First-principles data

r²SCAN gives SrBiFeTiO6 in R3 (remark: not the ground state) a highest spin magnetic moment among all atomic sites of 4.006 Bohr magnetons.
HISS gives a (001)-oriented surface of wolframite-type FeMoO4 in P2/c (d_slab = 4.9 Å) a total magnetic moment per atom of 0.67 Bohr magnetons per atom.
AM05 gives MnIn in P4/mmm a V/N of 16.3 Å³ per atom.
HSE12 predicts that a (100)-oriented surface of YMn2Si2 in I4/mmm (d_slab = 7.7 Å) (remark: doubtful: it includes the strain energy of another functional's geometry) has a surface energy γ of 1.69 J/m2.
LDA+U gives MnNiF6 in R-3 a highest spin magnetic moment among all atomic sites of 2.903 Bohr magnetons.
r²SCAN gives a (10-10)-oriented surface of Sc2Pt3Sn in P-3m1 (d_slab = 8.0 Å) an electronic DOS in a window of about ±0.2 eV centered on the Fermi energy of 0.511 states/eV per atom.
HSE06 predicts that the (001) surface of Ti5Ru6Sb in Immm (6.5 Å film) has an electronic DOS in a window of about ±0.2 eV centered on the Fermi energy of 0.519 states/eV per atom.
PBEsol gives a (100)-oriented surface of YNi2B2C in I4/mmm (d_slab = 7.0 Å) an electronic DOS in a window of about ±0.2 eV centered on the Fermi energy of 0.486 states/eV per atom.
HSE06 predicts that the neutral Al vacancy (VAl) (next to 1 As and 3 Sb) in Al4P2AsSb in P3m1 (72-atom simulation cell) has a highest spin magnetic moment among all atomic sites of 0.165 Bohr magnetons.
HISS gives a (10-10)-oriented surface of La3ZnIn2 in P-3m1 (d_slab = 9.4 Å) (remark: doubtful: it includes the strain energy of another functional's geometry) a surface energy γ of 0.89 J/m2.
rVV10 predicts that an atomically thin sheet of MgSn4ZnO6 in Cm (2 layers thick) has a m_e* of 1.07 m_e.
PBEsol predicts that a (11-20)-oriented surface of NbWSi2C4 in P3m1 (d_slab = 4.7 Å) has a work function of 4.43 eV.
WC predicts that Zr-site Hf (HfZr) (14-fold site) in Zr6RuBi2 in P31m (1 out of 18) has an electronic DOS in a window of about ±0.4 eV centered on the Fermi energy of 0.933 states/eV per atom.
HISS+SOC predicts that a (100)-oriented surface of BaSrW2O8 in I-4m2 (d_slab = 3.9 Å) has a calculated band gap E_g of 6.88 eV.
HISS+SOC gives CsAc2F7 in Cmmm a calculated E_g^dir of 8.280 eV.
HISS gives a (110)-oriented film of PtCuAl (roughly 8 Å in thickness, outermost Cu sites occupied by Ni) (remark: doubtful) an electronic DOS in a window of about ±0.2 eV centered on the Fermi energy of 0.433 states/eV per atom.
r²SCAN predicts that a neutral Ca vacancy in CaLaCuSe2Te in Cmcm (36-atom cell) has an average displacement of first-nearest-neighbor atoms away from the defect site of 0.043 Å and a largest displacement magnitude among host-lattice atoms of 0.159 Å.
vdW-DF2 gives a (010)-oriented surface of Ti5Nb in Amm2 (d_slab = 9.8 Å) an electronic DOS in a window of about ±0.2 eV centered on the Fermi energy of 1.517 states/eV per atom.
BEEF-vdW predicts that a (10-10)-oriented surface of Au7Cu2 in P-62m (d_slab = 20.0 Å) has a work function of 5.24 eV.
BEEF-vdW gives Mn substituting for Cu in AuCu3 in P63/mmc (1 in 18) (remark: doubtful) an electronic DOS in a window of about ±0.4 eV centered on the Fermi energy of 0.346 states/eV per atom.
HSE06 predicts that O-site H (H_{O}) (site 1 of 2) in paramontroseite VO2 in Pnma (1 out of 16) has an electronic DOS in a window of about ±0.4 eV centered on the Fermi energy of 0.071 states/eV per atom, a DOS spin polarization near E_F of 99.99 %, a total spin moment m_s of the cell of 9 Bohr magnetons and a highest spin magnetic moment among all atomic sites of 1.171 Bohr magnetons.
PBEsol gives the neutral S vacancy (VS) in BaMgS2O8 in R-3 (48-atom simulation cell) a total spin moment m_s of the cell of 6 Bohr magnetons and a highest spin magnetic moment among all atomic sites of 1.386 Bohr magnetons.
mTASK predicts that the (110) surface of Fe2CoPt2Ni in P4mm (5.6 Å film) (remark: doubtful) has a DOS spin polarization near E_F of -67.89 %.
rMS-RPBEl gives neutral H at an interstitial site (H_{i}) in Hf3P in Cmcm (Hf-rich environment, 24 atoms per supercell) (remark: doubtful: it includes the strain energy of another functional's geometry) a formation energy E_f of -0.36 eV.